Simulation summary

According to vdW-DF-cx, a (101) slab of Mo4NiTa5 [P4/mmm] (9.4 Å film) (remark: doubtful: it includes the strain energy of another functional's geometry) has a specific surface energy of 3.58 J m-2. According to DSH, Al substituting for W in WO3 [P-421m] (1 in 8) has a calculated HOMO-LUMO gap of 2.176 eV, a total spin moment m_s of the cell of 3 Bohr magnetons and a largest single-site spin moment (m_max) of 1.131 Bohr magnetons. According to optB88-vdW, a freestanding sheet of Nb2PdTe6 [C2/m] (2 layers) has a work function Φ of 4.90 eV. At the PBEsol level, a (001) slab of CuTe8V4 [F-43m] (5.4 Å film) shows a work function Φ of 4.79 eV.